Computed values

At the RPBE//r2SCAN+rVV10 level, the reaction CH3* + H* → CH4(g) (recombinative desorption) at an atom of a step's edge and a top atom bonded to it (Si-CH3 and C-H) on stepped 4H-SiC(0001̄) surface with bilayer steps, H-terminated except at the reaction site (slab model with a 2.62 nm² lateral cell) (remark: r2SCAN+rVV10 missed its lab check on barriers) shows a forward reaction barrier, Ea,fwd of 3.25 eV and a reverse barrier from the adsorbed products of 1.30 eV.

According to RPBE//r2SCAN+rVV10, the reaction O-H* + Ir(acac)3 → O-Ir(acac)2* + Hacac (first ligand exchange) on hydroxylated alpha-Al₂O₃ (0001) surface with 15.3 bridging OH groups per square nanometre (slab model with a 1.37 nm² lateral cell) (remark: r2SCAN+rVV10 missed its lab check on barriers; a higher saddle may lie on the way; crowded by its periodic images) has a ΔE‡ (from the adsorbed state) of 1.33 eV and a reverse barrier from the adsorbed products of 0.07 eV.